{"formula": "S-substituted rutile TiO2 (1 S_O per 16-f.u. cell)", "case": "stress-free, space group Fmm2, the ideal rutile cell's axes a ≤ b", "xc": "PBEsol on r2SCAN+rVV10 geometries", "remark": "not checked against measurements; the rutile cell can't hold a distortion that may lower it", "mean Born effective charge of S along a [e]": -2.03, "mean Born effective charge of S along b [e]": -2.03, "mean Born effective charge of S along c [e]": -2.73}